Simulation summary

trigonal MgLuAu2Zn2 in P-3m1 was studied in LDA, where its N(E) within ~0.4 eV of EF equals 0.423 states/eV per atom.
Within LDA, RhSnPb in Cmce (1 + 1 superlattice) (remark: doubtful: it includes the strain energy of another functional's geometry) is found to have a heat of formation of -0.25 eV/atom.
Within HSE06, monoclinic SnBiSe3 in P21/m (remark: doubtful: it includes the strain energy of another functional's geometry) is found to have a heat of formation of -0.33 eV/atom.
BaMgO4 in C2 was studied in DD-r2SCANH, where its calculated band gap equals 5.32 eV.